DFT results

r²SCAN predicts that YNiCu₄ (space group #187) has a ⟨q_Bader⟩(Y) of 1.73 e, a ⟨q_Bader⟩(Ni) of -0.48 e and a ⟨q_Bader⟩(Cu) of -0.31 e.
r²SCAN predicts that Al₂O₃ (space group #15) has a ⟨q_Bader⟩(Al) of 2.58 e and a ⟨q_Bader⟩(O) of -1.72 e.
r²SCAN gives SmAgPb (space group P63mc) a ⟨q_Bader⟩(Sm) of 1.50 e, a ⟨q_Bader⟩(Ag) of -0.65 e and a ⟨q_Bader⟩(Pb) of -0.85 e.
r²SCAN+U gives Ba2Ti6O13 (space group C2/m) a ⟨q_Bader⟩(Ba) of 1.65 e, a ⟨q_Bader⟩(Ti) of 2.25 e and a ⟨q_Bader⟩(O) of -1.29 e.
r²SCAN gives BaPdSn2Si (space group I4mm) a ⟨q_Bader⟩(Ba) of 1.25 e, a ⟨q_Bader⟩(Pd) of -0.91 e, a ⟨q_Bader⟩(Sn) of 0.04 e and a ⟨q_Bader⟩(Si) of -0.42 e.
r²SCAN predicts that TlTm(SO₄)₂ (space group #12) has a ⟨q_Bader⟩(Tl) of 0.90 e, a ⟨q_Bader⟩(Tm) of 2.35 e, a ⟨q_Bader⟩(S) of 4.12 e and a ⟨q_Bader⟩(O) of -1.44 e.
r²SCAN gives Ta₃Mn (space group #71) a ⟨q_Bader⟩(Ta) of 0.23 e and a ⟨q_Bader⟩(Mn) of -0.70 e.
r²SCAN predicts that BaPtAuAl₅ (space group #44) has a ⟨q_Bader⟩(Ba) of 1.21 e, a ⟨q_Bader⟩(Pt) of -4.17 e, a ⟨q_Bader⟩(Au) of -3.52 e and a ⟨q_Bader⟩(Al) of 1.30 e.
r²SCAN gives Ba₂Mg₂Al₁₅ (space group #166) a ⟨q_Bader⟩(Ba) of 1.08 e, a ⟨q_Bader⟩(Mg) of 1.52 e and a ⟨q_Bader⟩(Al) of -0.34 e.
r²SCAN+rVV10 gives TlAg₂PtBr₈ (space group #2) a ⟨q_Bader⟩(Tl) of 0.83 e, a ⟨q_Bader⟩(Ag) of 0.55 e, a ⟨q_Bader⟩(Pt) of 0.65 e and a ⟨q_Bader⟩(Br) of -0.32 e.
r²SCAN predicts that Zr₃RhIr₂ (space group #71) has a ⟨q_Bader⟩(Zr) of 1.71 e, a ⟨q_Bader⟩(Rh) of -1.16 e and a ⟨q_Bader⟩(Ir) of -1.98 e.
r²SCAN+rVV10 predicts that Ba₂CdThS₅ (space group #36) has a ⟨q_Bader⟩(Ba) of 1.49 e, a ⟨q_Bader⟩(Cd) of 0.88 e, a ⟨q_Bader⟩(Th) of 2.35 e and a ⟨q_Bader⟩(S) of -1.24 e.
r²SCAN gives Ta7Ir6B8 (space group P6/m) a ⟨q_Bader⟩(Ta) of 1.59 e, a ⟨q_Bader⟩(Ir) of -0.91 e and a ⟨q_Bader⟩(B) of -0.71 e.
r²SCAN+U gives Ca3Fe2Ga2O10 (space group Pc) a ⟨q_Bader⟩(Ca) of 1.59 e, a ⟨q_Bader⟩(Fe) of 1.94 e, a ⟨q_Bader⟩(Ga) of 1.92 e and a ⟨q_Bader⟩(O) of -1.25 e.
r²SCAN predicts that Li5URh6 (space group Cmmm) has a ⟨q_Bader⟩(Li) of 0.84 e, a ⟨q_Bader⟩(U) of 1.10 e and a ⟨q_Bader⟩(Rh) of -0.88 e.
r²SCAN gives NaCuSe3 (space group C2/c) a ⟨q_Bader⟩(Na) of 0.88 e, a ⟨q_Bader⟩(Cu) of 0.44 e and a ⟨q_Bader⟩(Se) of -0.44 e.
r²SCAN gives Nb₅Ga₂Ge (space group #140) a ⟨q_Bader⟩(Nb) of 0.66 e, a ⟨q_Bader⟩(Ga) of -0.97 e and a ⟨q_Bader⟩(Ge) of -1.34 e.
r²SCAN gives ZrNi (space group #62) a ⟨q_Bader⟩(Zr) of 1.43 e and a ⟨q_Bader⟩(Ni) of -1.43 e.
r²SCAN predicts that Na₂ScCrS₄ (space group #10) has a ⟨q_Bader⟩(Na) of 0.86 e, a ⟨q_Bader⟩(Sc) of 1.88 e, a ⟨q_Bader⟩(Cr) of 1.44 e and a ⟨q_Bader⟩(S) of -1.26 e.
r²SCAN+rVV10 predicts that K₂CuMgCl₅ (space group #36) has a ⟨q_Bader⟩(K) of 0.85 e, a ⟨q_Bader⟩(Cu) of 0.61 e, a ⟨q_Bader⟩(Mg) of 1.74 e and a ⟨q_Bader⟩(Cl) of -0.81 e.
r²SCAN predicts that chalcopyrite MgSnP₂ has a ⟨q_Bader⟩(Mg) of 1.62 e, a ⟨q_Bader⟩(Sn) of 1.05 e and a ⟨q_Bader⟩(P) of -1.34 e.
r²SCAN gives Hf5O2 (space group C2/c) a ⟨q_Bader⟩(Hf) of 0.60 e and a ⟨q_Bader⟩(O) of -1.51 e.
r²SCAN predicts that La₂Ga₂Sn (space group #127) has a ⟨q_Bader⟩(La) of 1.30 e, a ⟨q_Bader⟩(Ga) of -0.92 e and a ⟨q_Bader⟩(Sn) of -0.76 e.
r²SCAN gives SrCo2Al9 (space group I41/amd) a ⟨q_Bader⟩(Sr) of 1.27 e, a ⟨q_Bader⟩(Co) of -3.45 e and a ⟨q_Bader⟩(Al) of 0.62 e.
r²SCAN+U predicts that Ba₂CoF₆ (space group #139) has a ⟨q_Bader⟩(Ba) of 1.72 e, a ⟨q_Bader⟩(Co) of 1.52 e and a ⟨q_Bader⟩(F) of -0.83 e.
r²SCAN predicts that DyHg₃ (space group #194) has a ⟨q_Bader⟩(Dy) of 1.64 e and a ⟨q_Bader⟩(Hg) of -0.55 e.
r²SCAN gives Ca₃Pd₄Al₄ (space group #71) a ⟨q_Bader⟩(Ca) of 1.37 e, a ⟨q_Bader⟩(Pd) of -2.25 e and a ⟨q_Bader⟩(Al) of 1.22 e.
r²SCAN+rVV10 predicts that C₃H₅NO (space group #14) has a ⟨q_Bader⟩(C) of 0.47 e, a ⟨q_Bader⟩(H) of 0.24 e, a ⟨q_Bader⟩(O) of -1.28 e and a ⟨q_Bader⟩(N) of -1.35 e.
r²SCAN+U gives Ca₂CuF₆ (space group #136) a ⟨q_Bader⟩(Ca) of 1.69 e, a ⟨q_Bader⟩(Cu) of 1.48 e and a ⟨q_Bader⟩(F) of -0.81 e.
r²SCAN gives Ta₃W₂Fe (space group #123) a ⟨q_Bader⟩(Ta) of 0.74 e, a ⟨q_Bader⟩(W) of -0.73 e and a ⟨q_Bader⟩(Fe) of -0.75 e.
r²SCAN gives Sc₂ZrN₃ (space group #164) a ⟨q_Bader⟩(Sc) of 1.83 e, a ⟨q_Bader⟩(Zr) of 2.10 e and a ⟨q_Bader⟩(N) of -1.92 e.
r²SCAN+rVV10 gives CeAgIBr₄ (space group #12) a ⟨q_Bader⟩(Ag) of 0.58 e, a ⟨q_Bader⟩(Ce) of 1.98 e, a ⟨q_Bader⟩(I) of -0.45 e and a ⟨q_Bader⟩(Br) of -0.53 e.